Computed values

Calculations on y-Y₂Si₂O₇ ((001) biaxial strain, ε = +2%) with DFT-PBEsol yield an energy relative to the unstrained cell of 6.514 meV/atom and a mean in-plane stress, positive in tension of 4.228 GPa.
Calculations on rhombohedral Al₃GaBSb₅ in R3m, rhombohedral with PET-MAD-S 1.6 (machine-learned potential) yield a bulk modulus of 55 GPa.
Calculations on TaWCo9Cu in R3m with DFT-HSE06 yield a formation energy of 0.1 eV per atom.
With r2SCAN+rVV10, we obtain for tetragonal GeS in P4/nmm, tetragonal a theoretical band gap of 0.8 eV. In the lab, GeS (phase not stated) shows a band gap of 1.65 eV (indirect, bulk).
Calculations on chalcopyrite ZnGeAs₂ in I4̄2d, tetragonal with r2SCAN0 yield a theoretical band gap of 1.8 eV. As measured, it has a band gap of 1.15 eV.
Calculations on cubic perovskite NiTlF₃ ((110) biaxial strain, ε = -1%) with DFT-HSE06 yield a magnetic moment of 0.0 μB per atom. In experiments on unstrained NiTlF3 (6H, P63/mmc), the saturation moment per atom is 0.084 μB (77 K).
With DFT-PBEsol, we obtain for LaCoGe3 in I4mm a density of states within about 0.2 eV of the Fermi level of 0.375 states/eV per atom.
Calculations on monoclinic La₂C₂As₄ClF in Pm, monoclinic with DFT-HSE06 yield a formation energy of -0.7 eV per atom.
Calculations on orthorhombic RuP₄ in C222₁, orthorhombic with MACE-MPA-0 (machine-learned potential) yield a shear modulus (Hill average) of 85.03 GPa, a Young's modulus (Hill average) of 213.2 GPa, a Poisson's ratio (Hill average) of 0.254, a longitudinal speed of sound in a polycrystal of 7.341 km/s, a transverse speed of sound in a polycrystal of 4.217 km/s and an elastic Debye temperature of 557.8 K.
Calculations on Ba2SrWO6 in C2/m (+1.5% biaxial strain in the (010) plane) with DFT-HSE06 yield a volume of 16 Å³ per atom.
Calculations on cubic SnIr₇ in Fm3̄m, cubic with DFT-r2SCAN yield a formation energy of 0.0 eV per atom.
With SevenNet-0 (machine-learned potential), we obtain for tetragonal AlAu₃Sr₂Ge₄ in P4̄m2, tetragonal (+1.6% [001] uniaxial strain, lateral dimensions fixed) an energy relative to the unstrained cell of 1.603 meV/atom and a uniaxial stress, positive in tension of 1.423 GPa.
Calculations on cubic Mn₃Se₄ in Fd3̄m, cubic with DFT-PBEsol (remark: not the ground state; doubtful: two programs disagree under PBEsol) yield a density of states within about 0.4 eV of the Fermi level of 0.873 states/eV per atom.
Calculations on trigonal IrSeF in P3m1, trigonal (lattice fixed to that of IrSF) with PET-MAD-S 1.6+D3(BJ) (machine-learned potential) yield an elastic constant C44 of 30.60 GPa and a Poisson's ratio (Hill average) of 0.340.
Calculations on In3GaAs3Sb in P4/mmm with WC (remark: doubtful: it includes the strain energy of another functional's geometry) yield a formation energy of 0.0 eV per atom.
Calculations on CO2 in Pbcn (at 1.5 GPa) with vdW-DF2 yield an electron effective mass of 0.73 electron masses.